{"compound": "m-HfO₂", "system": "substitutional calcium impurity at the hafnium site, charge -1, spin 1/2, about C1 symmetry, nucleus: Hf with 7 O at 2.04 to 2.22 Å, 2.2 Å from the atom with the most spin", "method": "HSE06", "remark": "this charge is never the stable one; the isotropic part lacks core polarization", "A_iso(¹⁷⁷Hf) [MHz]": -15.9, "¹⁷⁷Hf dipolar HFC A_dip (A∥ = A_iso + 2A_dip) [MHz]": -0.69}